- Ta3AlC2 MAX phase, at 8 GPa: DFT (r2SCAN) DOS near EF (about ±0.4 eV) 0.153 states/eV per atom
- TiMoCN (space group P-6), on the lattice of ZrMoCN: DFT (r2SCAN) DOS near EF (about ±0.4 eV) 0.451 states/eV per atom
- TaNb3Se2 (space group P4mm): optB88-vdW DOS near EF (about ±0.4 eV) 0.593 states/eV per atom
- AgCuAl4 (space group P4/mcc), on the lattice of IrCuAl4: DFT (LDA) DOS near EF (about ±0.4 eV) 0.352 states/eV per atom
- SrNiSi2 (space group C2/m): DFT-PBEsol DOS near EF (about ±0.4 eV) 0.381 states/eV per atom
- tetragonal FeCo: r2SCAN+rVV10 DOS near EF (about ±0.4 eV) 0.424 states/eV per atom, spin polarisation of the electronic states near the Fermi level -37.77 %, highest spin moment of any atom 3.087 μ_B [experiment: FeCo (CuZn type, Pm-3m): ordered moment = 3 μB (for Fe, ordered state)]
- Hf2NbTe6 (space group P-31m): rVV10 DOS near EF (about ±0.4 eV) 0.572 states/eV per atom, Voigt–Reuss–Hill shear modulus 20.62 GPa, Young's modulus (Voigt–Reuss–Hill average) 50.89 GPa, frequency of the highest optical mode at Γ in the computed cell 185.0 cm-1, formation energy referenced to the P-3m1 phases of HfTe2 and NbTe2 26.9 meV atom⁻¹, Hill-averaged Poisson ratio 0.234
- IrPt4 (space group I4/m): rVV10 DOS near EF (about ±0.4 eV) 1.530 states/eV per atom